Computed values

FeCaRbCsH6 (space group P3m1)
functional: DFT (r2SCAN)
formation energy from the elements: -0.28 eV per atom

MnTe2 (space group R-3m)
functional: rev-vdW-DF2
formation energy from the elements: -0.18 eV per atom
observed: MnTe2 (Pa-3): formation enthalpy -125.6 kJ/mol